SrAlSiO₄F (C2/c, no. 15) / r2SCAN+D3(BJ)-ATM / ε_∞ (isotropic average) 2.795 / zero-frequency electronic refractive index (directional average) 1.672
PbSb₂SnO₆ (R3, no. 146) / DFT (PBEsol) (remark: without LO-TO splitting) / top zone-centre optical mode 666 cm-1
ScAl2Ga2N5 (R3m) / r2SCAN+rVV10 / calculated E_gap 2.91 eV
Co₂Pt₂IrAl (P4mm, no. 99) / DFT (PBEsol) / V/N 13.0 Å³ per atom
YMoO3 (Pnma) / r2SCAN+D3(BJ)-ATM (remark: not the ground state) / maximum site-projected spin moment 1.898 μ_B
ScMoN₃ (Pmc2₁, no. 26) / DFT (r2SCAN) / calculated min. direct gap 1.664 eV
Nb₂SnSe₆ (P3̄m1, no. 164) / PBEsol+DMFT / largest screened d-shell local moment in the paramagnetic phase 0.228 μ_B / largest unscreened (instantaneous) d-shell local moment 1.715 μ_B / mass enhancement m*/m 1.168
MgCd₂S₃ (P3̄m1, no. 164) / hybrid DFT (HSE06) / calculated E_gap 1.92 eV